r²SCAN run on MgBe3Ge4P8 in C2 finished: electron effective mass m* = 0.56 m0